DFT (r2SCAN) run on Cu2AsS3 (Cmc2_1) finished: density = 4.19 g/cm³, energy above competing phases = 72 meV/atom, cohesive energy = 3.49 eV/atom, states at Fermi level = 0.56 per eV per atom
strained cells' stresses (r²SCAN) run on CaFe2O4-type strontium yttrate finished: longitudinal modulus, as AMSET was given it = 213 GPa
DFT (r2SCAN) run on MoBe3 (R-3m) finished: root-mean-square Fermi velocity = 5.25 10⁵ m/s, plasma frequency along a = 4.00 eV, plasma frequency along b = 4.00 eV, plasma frequency along c = 3.21 eV
DFT (r2SCAN) run on intermetallic Ag8Al (I4/mmm) finished: shear modulus = 30 GPa, Young's modulus = 83 GPa
DFT (r2SCAN) run on Zn2SiS4(103) slab (I-4) (remark: may be polar) finished: surface energy = 0.7 J/m2
a calculation of effective masses (r²SCAN on HSE06's structure, without spin-orbit coupling) run on CaSc2O4 (Cmce) finished: mean hole mass = 2.09 mₑ, hole mass in the lightest direction = 0.76 mₑ, density-of-states mass of the holes = 5.61 mₑ, holes' distance to the next band at their edge = 0.35 eV, holes' least distance to the next band, among the states near their edge = 0.06 eV, distance from the holes' edge to the other spin's = 0.00 eV
DFT (r2SCAN) run on Sc4TeS5 (C2/m) finished: magnetic moment = 0.0 μB/atom
Meep, on r²SCAN+U run on bismuth iron oxide (Bi2FeO6) (P321) finished: wire-grid extinction ratio at 365 nm = 11.7 dB, wire-grid transmittance at 365 nm = 71 %